SevenNet-0 (machine-learned potential) gives ZnFeCo2 intermetallic (P4/mmm) a bulk modulus K of 143 GPa.